Computed values

Compound; Case; Method; Remark; Result
clean nickel (111) surface; ordered monolayer of the alkyne C8H6 (R-C≡CH → RCC* + ½ H2, R = phenyl), areal density 3.85 nm⁻², 2-molecule supercell; BEEF-vdW on rev-vdW-DF2 geometries; not checked against measurements; "reaction energy per molecule (from the uncoated surface and the gas, negative if favourable) -1.50 eV; work function of the uncoated surface 5.28 eV"
hydroxylated wurtzite ZnO(0001), with 5.6 bridging OH per nm²; ordered monolayer of the silanetriol C18H40O3Si (O-H* + R-Si(OH)3 → O-Si(OH)2R* + H2O, R = octadecyl), areal density 3.7 nm⁻², 2-molecule supercell; r²SCAN+rVV10 on rev-vdW-DF2 geometries; "not checked against measurements; the polar slab has an unscreened field; the silanes aren't cross-linked; protons moved, so the layer isn't quite the equation's product; includes a rearrangement of the surface"; reaction energy per molecule (from the uncoated surface and the gas, negative if favourable) -3.04 eV
bare RuAl(110); ordered monolayer of the alkyne C8H6 (R-C≡CH → RCC* + ½ H2, R = phenyl), 3.19 molecules per nm², 2 per cell; BEEF-vdW on rev-vdW-DF2 geometries; "not checked against measurements; r2SCAN+rVV10's magnetism here may be an artefact"; "reaction energy per molecule (from the uncoated surface and the gas, negative if favourable) -1.98 eV; work function of the uncoated surface 4.91 eV"
clean platinum (111) surface; ordered monolayer of the carboxylic acid C7HF5O2 (R-COOH → RCOO* + ½ H2, R = pentafluorophenyl), areal density 3.75 nm⁻², 2-molecule supercell; r²SCAN+rVV10 on rev-vdW-DF2 geometries; not checked against measurements; "reaction energy per molecule (from the uncoated surface and the gas, negative if favourable) -0.93 eV; work function of the uncoated surface 5.83 eV"
clean rutile SnO2 (110) surface; ordered monolayer of the carboxylic acid C19H38O2 (R-COOH → RCOO* + H*, R = octadecyl, H* on a surface anion), areal density 4.66 nm⁻², 2-molecule supercell; optB88-vdW on rev-vdW-DF2 geometries; "not checked against measurements; sensitive to the slab's thickness; not every molecule is bonded to the surface; protons moved, so the layer isn't quite the equation's product"; reaction energy per molecule (from the uncoated surface and the gas, negative if favourable) -4.03 eV
bare NiAl(110); ordered monolayer of the sulfonic acid C6H6O3S (R-SO3H → RSO3* + ½ H2, R = phenyl), 3.46 molecules per nm², 2 per cell; rev-vdW-DF2; not checked against measurements; "reaction energy per molecule (from the uncoated surface and the gas, negative if favourable) -2.03 eV; reaction energy per area (from the uncoated surface and the gas, negative if favourable) -7.0 eV/nm²; work function of the uncoated surface 4.91 eV"